{"compound": "the gas-phase reaction Co(CF3)(CO)4 → Co(CO)4 + CF3", "method": "PBE0-D3(BJ)", "Co-C distance to the leaving ligand in the reactant [Å]": 1.972, "total Wiberg-Mayer bond order to the leaving ligand": 0.55, "relaxed force constant of the bond that breaks [N/m]": 190, "Bader charge on the leaving ligand in the reactant [e]": -0.36, "electronic dissociation energy to unrelaxed fragments [kJ/mol]": 233}
{"compound": "gas-phase reaction CoCl(CO)4 → CoCl(CO)3 + CO", "method": "PBE0-D3(BJ)", "remark": "a ground state's spin is unsure", "Co-C distance to the leaving ligand in the reactant [Å]": 1.817, "total Wiberg-Mayer bond order to the leaving ligand": 0.60, "relaxed force constant of the bond that breaks [N/m]": 190, "Bader charge on the leaving ligand in the reactant [e]": -0.06, "electronic dissociation energy to unrelaxed fragments [kJ/mol]": 151}
{"compound": "the gas-phase reaction CoCl2(C2H4) → CoCl2 + C2H4", "method": "PBE0-D3(BJ)", "Co-C distance to the leaving ligand in the reactant [Å]": 2.244, "total Wiberg-Mayer bond order to the leaving ligand": 0.46, "Bader charge on the leaving ligand in the reactant [e]": 0.10, "electronic dissociation energy to unrelaxed fragments [kJ/mol]": 92}
{"compound": "the gas-phase reaction Co(CO)2(NO)(PH3) → Co(CO)(NO)(PH3) + CO", "method": "PBE0-D3(BJ)", "Co-C distance to the leaving ligand in the reactant [Å]": 1.787, "total Wiberg-Mayer bond order to the leaving ligand": 0.72, "relaxed force constant of the bond that breaks [N/m]": 248, "Bader charge on the leaving ligand in the reactant [e]": -0.19, "electronic dissociation energy to unrelaxed fragments [kJ/mol]": 182}
{"compound": "gas-phase reaction CoEt(CO)4 → CoEt(CO)3 + CO", "method": "PBE0-D3(BJ)", "Co-C distance to the leaving ligand in the reactant [Å]": 1.779, "total Wiberg-Mayer bond order to the leaving ligand": 0.65, "relaxed force constant of the bond that breaks [N/m]": 251, "Bader charge on the leaving ligand in the reactant [e]": -0.12, "electronic dissociation energy to unrelaxed fragments [kJ/mol]": 180}